DFT results

r2SCAN predicts that an In atom (bonded to 6 O at 2.06 to 2.26 Å) in low-density amorphous structure of InGaZnO₄ at 5.53 grams per cubic centimetre (defect-free, quenched sample 3) (remark: such values missed their lab check, which had only other elements; a learned potential made the glass) has a ¹¹⁵In quadrupolar coupling constant C_Q of 171 MHz and a η (EFG) of 0.29.